DFT results

When KMgZnBO3Cl2 (R3) is calculated with DFT (r2SCAN), the hole conductivity effective mass (directional harmonic mean) is 2.751 m0, the highest Γ-point phonon frequency of the simulation cell is 1273 cm⁻¹ and the energy of mixing ΔE_mix (reference states: KZn2BO3Cl2 and KMg2BO3Cl2, both in space group R32) is -1.357 meV/atom. When GeS2 (P21/c) (using the SiS2 cell parameters) is calculated with r²SCAN+D3(BJ), the lowest optical phonon frequency at Γ (imaginary shown as negative) is 63.61 cm⁻¹. We ran DFT (PBEsol) on VIr2Zn (P4/mmm) (biaxial ε∥ = -1%, (001) plane) and found that its volume per atom is 13.4 Å^3/atom. When CdI2-type GeI2 (biaxial ε∥ = +1.5%, (0001) plane) is calculated with r²SCAN+rVV10, the strain energy is 2.470 meV/atom and the half-trace of the in-plane stress tensor (compression negative) is 0.724 GPa. We ran PET-OMat-S (machine-learned potential) on BaCaSi4 (P-3m1) and found that its G_VRH is 33.63 GPa, its polycrystalline Young's modulus (Hill) is 83.24 GPa, its elastic stiffness coefficient c11 is 111.9 GPa, its elastic stiffness coefficient c12 is 43.32 GPa, its elastic stiffness coefficient c13 is 29.50 GPa and its elastic stiffness coefficient c33 is 67.31 GPa. We ran DFT (PBEsol) on In2GaGe3 (Pm) and found that its volume per atom is 20.7 Å^3/atom. We ran DFT (r2SCAN) on SrCaMgS3 (C2/c) and found that its volume per atom is 22.8 Å^3/atom. When ZrTi2Ru (P4mm) is calculated with optPBE-vdW, the D(E) averaged from about 0.2 eV below to about 0.2 eV above EF is 1.337 states/eV per atom and the Fermi velocity averaged over the Fermi surface is 2.708 10⁵ m/s. When RbLiZnO2 (I-4m2) is calculated with r²SCAN+D3(BJ), the volume per atom is 13.8 Å^3/atom. We ran DFT (r2SCAN) on Ca3MgPBiI2 (Pm) and found that its formation energy per atom is -1.37 eV atom⁻¹. We ran Stillinger-Weber (force field) on HgZn2Te3 (C2221) and found that its lowest optical phonon frequency at Γ (imaginary shown as negative) is 51.55 cm⁻¹. When TiAgGa (Amm2) (using the ScAgGa cell parameters) is calculated with WC, the D(E) averaged from about 0.4 eV below to about 0.4 eV above EF is 0.917 states/eV per atom. When CoSn2I6 (C2/m) is calculated with rVV10, the compression modulus is 17 GPa. When Be3CdS3Se (R3m) is calculated with DFT (PBEsol), the volume per atom is 17.1 Å^3/atom. We ran DFT (r2SCAN) on TaZrMo2P4 (Pmm2) and found that its calculated density is 7.749 g/cm^3, its mean nearest-neighbour (NN) spacing is 2.495 Å, its lattice constant a is 3.323 Å, its lattice constant b is 6.574 Å, its c lattice constant is 5.768 Å and its ⟨d⟩ from the Zr site to its 6 NNs is 2.578 Å. When LaY3Se8 (Cm) is calculated with DFT (r2SCAN), the volume per atom is 27.6 Å^3/atom. When Ga4SnSb2Te (I-42m) is calculated with DFT (LDA), the lowest optical phonon frequency at Γ (imaginary shown as negative) is 50.40 cm⁻¹. We ran DFT (r2SCAN) on Y3ScAu4 (P4/mmm) and found that its formation energy per atom is -0.92 eV atom⁻¹. When Mg4Bi2AsPO12 (Amm2) (at 1.5 GPa) is calculated with PET-OMAD-S (machine-learned potential), the volume per atom is 12.6 Å^3/atom. When chalcopyrite MgSiAs2 (I-42d) (-1.5% biaxial strain in the (001) plane) is calculated with r²SCAN+D3(BJ), the volume per atom is 22.8 Å^3/atom. We ran DFT (PBEsol) on Au2CuSbSe4 (I-42m) (at 2 GPa) and found that its D(E) averaged from about 0.2 eV below to about 0.2 eV above EF is 0.440 states/eV per atom. When VTe4 (C2/c) is calculated with rVV10, the D(E) averaged from about 0.4 eV below to about 0.4 eV above EF is 0.501 states/eV per atom, the spin polarisation of the electronic states near the Fermi level is -5.97 % and the maximum spin magnetic moment on a single atom is 0.369 μB. We ran LDA (VWN) on AgAl (Pmma) and found that its D(E) averaged from about 0.2 eV below to about 0.2 eV above EF is 0.201 states/eV per atom and its Fermi velocity averaged over the Fermi surface is 8.988 10⁵ m/s. When ZnHg3SSeTe2 (Cm) is calculated with Stillinger-Weber (force field), the volume per atom is 28.5 Å^3/atom.